{"formula": "Cl-modified Cu(100) (3.9 Cl nm⁻² added to the bare surface)", "case": "recoil ejection of Cu from the surface, θ = 0° kick along the outward normal to Cu, 5.417 eV, anchored by 8 Cu-Cu and 1 Cu-Cl bonds, 1.69 Å below the highest atom, 1.01 nm² cell, 0 K, single trajectory", "xc": "r2SCAN molecular dynamics", "instantaneous restoring force experienced by Cu at time 137.19 fs [eV/Å]": 0.61, "instantaneous restoring force experienced by Cu at time 181.85 fs [eV/Å]": 0.33}